Calculated properties

Within LDA, orthorhombic nickel germanide (010) (Pnma) (7.0 Å thin film) is found to have a density of states within about 0.4 eV of the Fermi level of 0.501 states/eV per atom.
Within MS2, SnGeCSi2 (Cm) is found to have a density of states within about 0.4 eV of the Fermi level of 0.237 states/eV per atom.
Within GGA-PBEsol, a neutral nickel antisite on the silicon site (next to 1 Co and 3 Ni) in Co2NiSi6 (P-3m1) (36-atom supercell) is found to have a density of states within about 0.4 eV of the Fermi level of 0.359 states/eV per atom.
V2W5N7 (Amm2) was studied in r2SCAN+SOC, where its density of states within about 0.4 eV of the Fermi level equals 0.491 states/eV per atom.
Within SCAN, an aluminum-for-tin substitution (next to 4 Sn) in ordered Sn0.5Ge0.3Si0.2 (Cm) (1 out of 15) is found to have a density of states within about 0.4 eV of the Fermi level of 0.104 states/eV per atom.
Within GGA-PBEsol, a gallium-for-cobalt substitution (next to 6 Co, 3 Fe and 3 Ni) in FeCo4Ni3 (P3m1) (25% Ga doping) is found to have a density of states within about 0.4 eV of the Fermi level of 1.131 states/eV per atom, a spin polarisation near the Fermi level of -48.67 %, a net spin moment of the cell of 8.45 μB and a largest spin moment on one atom of 1.961 μB.
HfTiZr2Nb2N6 (Amm2) was studied in revPBE, where its density of states within about 0.4 eV of the Fermi level equals 0.432 states/eV per atom.
La2Au6SnSiAl2 (C2/m) was studied in GGA-PBEsol, where its density of states within about 0.4 eV of the Fermi level equals 0.383 states/eV per atom.
Within PBE+D3(BJ), Au5CuSn6 (P-3m1) is found to have a density of states within about 0.4 eV of the Fermi level of 0.329 states/eV per atom.
Within GGA-PBEsol, W (Im-3m) is found to have a density of states within about 0.4 eV of the Fermi level of 0.482 states/eV per atom.
Within GGA-PBE, rock-salt hafnium nitride (Fm-3m) is found to have a density of states within about 0.4 eV of the Fermi level of 0.302 states/eV per atom.
Within PW91, SbAs2P (Pm) is found to have a density of states within about 0.4 eV of the Fermi level of 0.201 states/eV per atom and an energy of mixing from AsP and SbAs in the R3m structure of 53.98 meV/atom.